## Li2Mg2PdCuSn2 (space group P-4m2, #115)
DFT-r2SCAN results
atomic volume: 16.6 Å^3/atom

## Y4InGe3 (space group Pmm2, #25)
DFT-r2SCAN results
stiffness matrix element C11: 143 GPa
stiffness matrix element C12: 63.3 GPa
stiffness matrix element C13: 27.4 GPa
stiffness matrix element C22: 137 GPa
stiffness matrix element C23: 38.4 GPa
stiffness matrix element C33: 171 GPa

## tetrapalladium sulfide (space group P-421c, #114)
DFT-r2SCAN results
ρλ along the worst axis: 34.1 ×10⁻¹⁶ Ω m²

## LaZn12 (space group I4/mmm, #139)
DFT-r2SCAN results
NN Zn–Zn separation: 2.55 angstrom
La–Zn nearest-neighbor distance: 3.18 angstrom

## MgNiF5 (space group C2/c, #15)
r2SCAN+U shifted to the HSE06 gap results
direct optical absorption onset E_onset at 1 μm⁻¹: 3.61 eV
calculated excess of the optical onset over the energy gap: 0.25 eV
direct optical absorption onset E_onset at 10 μm⁻¹: 4.60 eV
optical absorption coefficient for vertical transitions at a wavelength of 589 nm: 0.00 per μm
theoretical maximum power conversion efficiency of a 0.5 μm thick solar cell from direct absorption: 0.8 %

## BaBeTh2N4 (space group Cmcm)
DFT-r2SCAN results
Be–N nearest-neighbor distance: 1.67 angstrom
Th–N nearest-neighbor distance: 2.30 angstrom
Ba–N nearest-neighbor distance: 2.92 angstrom

## Mn(SO4)F (space group P-1, #2)
r2SCAN+U results
effective hole mass 28° away from the [111] direction: 3.1 mₑ
effective hole mass along a direction tilted 9° from the c axis: 5.3 mₑ
effective hole mass 14° away from the [1−10] direction: 14 mₑ

## CeCmZr2O7 (space group Imma, #74)
r2SCAN+U results
n(Ce 5d) per atom summed over filled states: 1.1
VBM-referenced center of mass of the occupied Ce 5d partial DOS: -5.02 eV
n(Ce 4f) per atom summed over filled states: 1.2
VBM-referenced center of mass of the occupied Ce 4f partial DOS: -0.38 eV
Cm 6d orbital occupancy per atom: 1.1
ε_6d − E_VBM (Cm, occupied states): -5.03 eV